DFT results

[ωB97X-D3(BJ)] gaseous PtCp(OH), name: (cyclopentadienyl)(hydroxo)platinum: shortest Pt-C distance (center to ligand) = 2.074 Å, longest Pt-C distance (center to ligand) = 2.768 Å, Pt-O distance = 1.911 Å, Cp-Pt-O angle = 158 degrees